Calculated properties

Crystal & Symmetry & Functional & Result \\
\hline
Hf$_{4}$BO$_{3}$ & #221 & DFT (PBEsol) & density of states within about 0.2 eV of the Fermi level 0.424 states/eV per atom; shear modulus (Hill average) 93.78 GPa; Young's modulus (Hill average) 245.9 GPa; elastic constant C11 462.6 GPa; elastic constant C12 93.97 GPa; elastic constant C44 57.50 GPa \\
COTe & #160 & rVV10 & volume 26.2 Å³ per atom \\